When W2NbCN2 (Imm2) is calculated with LDA, the density of states within about 0.4 eV of the Fermi level is 0.357 states/eV per atom.
When monoclinic Li2AlIrO4 (P2/m) (biaxial ε∥ = -1%, (100) plane) is calculated with PBEsol (remark: without LO-TO splitting), the highest zone-center phonon is 615 cm-1.
When MgO2 (Immm) is calculated with r²SCAN (remark: without LO-TO splitting), the highest zone-center phonon is 951 cm-1.
When YZrNb2Ge2 (P4mm) is calculated with optB86b-vdW, the density of states within about 0.2 eV of the Fermi level is 0.749 states/eV per atom.
We ran r²SCAN on tetragonal GaAl2P2Sb (I-4m2) (pressurized to 1 GPa) and found that its change in volume is -1.281 %.
We ran r²SCAN on rocksalt sodium bromide (uniaxially strained by +2% along [110], zero transverse strain) and found that its hole mass (harmonic mean over directions) is 1.143 m_e, its energy relative to the unstrained cell is 1.103 meV/atom and its uniaxial stress, positive in tension is 0.795 GPa.
We ran PBEsol+SOC on tetragonal Sr2MgZn (P4/mmm) (strained +3.38% in shear between [100] and [001]) (remark: without LO-TO splitting) and found that its highest zone-center phonon is 172 cm-1.
When tetragonal Al3SbAs2 (I-4m2) is calculated with PBEsol, the lowest optical phonon at the zone centre (negative if imaginary) is 67.90 cm⁻¹.
We ran GFN1-xTB (tight binding) on BN (F-43m) (+2.4% biaxial strain in the (110) plane, other dimensions held) and found that its energy relative to the unstrained cell is 20.85 meV/atom and its mean in-plane stress, positive in tension is 22.46 GPa.
We ran PBEsol on tetragonal MgHgSe2 (I-42d) and found that its formation energy is -0.7 eV/atom.
We ran PBEsol on rhombohedral MgPb4Se5 (R3m) and found that its electron effective mass is 0.76 m_e.
We ran r2SCAN+rVV10 on triclinic MoN2F4 (P-1) (pressurized to 4 GPa) and found that its longest distance from N to its first shell of neighbours is 1.093 Å and its change in volume is -15.85 %.
We ran r²SCAN on SnPbGe2 (Pmc21) (+0.8% biaxial strain in the (001) plane) and found that its calculated band gap is 0.0 eV.
When RbSnInF6 (P1) is calculated with PBEsol, the lowest optical phonon at the zone centre (negative if imaginary) is 51.72 cm⁻¹, the mean electronic relative permittivity is 2.555 and the long-wavelength refractive index (mean over directions) is 1.599.
We ran MACE-MPA-0+D3(BJ) (machine-learned potential) on RbCdIrBrCl5 (P1) and found that its volume is 30 Å³/atom.
When ZrMoSi (P-62m) is calculated with r²SCAN, the density of states within about 0.2 eV of the Fermi level is 1.054 states/eV per atom.
We ran PBEsol on orthorhombic Au2HgGeS2Te2 (Fmm2) and found that its formation energy is 0.0 eV/atom.
We ran HSE06 on tetragonal Ti2AlSn (I-4m2) and found that its bulk modulus is 123 GPa.
We ran PBEsol on orthorhombic TaZrN2 (Pmc2_1) and found that its bulk modulus is 185 GPa.
We ran PBEsol on monoclinic Sc4SbTe4 (C2/m) (-1% uniaxial deformation along [001]) (remark: without LO-TO splitting) and found that its highest zone-center phonon is 234 cm-1.
We ran PBEsol on tetragonal KMg4SbBi2 (P4/mmm) and found that its bulk modulus is 24 GPa.
We ran PET-MAD-S 1.6 (machine-learned potential) on orthorhombic SnCGeSi5 (Pmm2) (strained +4.5% in shear between [001] and [010]) (remark: without LO-TO splitting) and found that its highest zone-center phonon is 676 cm-1.
When tetragonal Be2ZnCdSe4 (I-4) is calculated with r²SCAN, the hole mass (harmonic mean over directions) is 0.364 m_e, the highest zone-centre vibration of the computed cell is 500.6 cm⁻¹ and the energy of mixing from BeCdSe2 and BeZnSe2 in the I-42d structure is 10.68 meV/atom.
When Ti5Fe (P4/mmm) is calculated with PBEsol, the volume is 15 Å³/atom.